| compound | symmetry | case | functional | remark | result |
|---|---|---|---|---|---|
| Nb4Ta3Hf | P4/mmm, No. 123 | - | PET-OMat-S (machine-learned potential) | - | shear modulus (Hill average) 16.59 GPa; Young's modulus (Hill average) 48.08 GPa; elastic constant C11 181.8 GPa; elastic constant C12 156.6 GPa; elastic constant C13 138.4 GPa; elastic constant C33 193.5 GPa |
| Ni2LaSrN2 | P-4m2, No. 115 | - | PET-OMat-S (machine-learned potential) | - | shear modulus (Hill average) 40.02 GPa; Young's modulus (Hill average) 106.1 GPa; elastic constant C11 210.4 GPa; elastic constant C12 58.99 GPa; elastic constant C13 61.54 GPa; elastic constant C33 142.4 GPa |
| CsI2 | C2/m, No. 12 | applied [010]–[100] shear of +6.75% | HSEsol | - | theoretical band gap 2.46 eV |
| Sr2SnAgN | P4/mmm | - | GGA-PBEsol | doubtful | Drude plasma energy (along c) 4.576 eV |